Calculated properties

crystal & symmetry & system & method & remark & result \\
\hline
hafnium zirconate (HfZrO$_{4}$) & Pc, #7 & Mg-for-Hf substitution neighboring a C-for-O substitution (MgHf–CO), an ordered alloy, in its lowest form at each charge & DFT-HSE06 & the supercell may bias an open shell's anisotropy; a charge isn't stable at this strain; not checked against measurements & Fermi level above E$_{V}$ at which the stable charge state changes between +2 and -1, with +2% biaxial strain in the (001) plane 3.708 eV \\
α-quartz silicon dioxide & P3$_{2}$21, #154 & Li in an interstitial position neighboring a Sn-for-Si substitution ($\mathrm{Li_{i}}$–$\mathrm{Sn_{Si}}$), in its lowest form at each charge & DFT-HSE06 & the supercell may bias an open shell's anisotropy; it may have changed its form; not checked against measurements & Fermi level above E$_{V}$ at which the stable charge state changes between +1 and 0, with +2% biaxial strain in the (001) plane 4.445 eV \\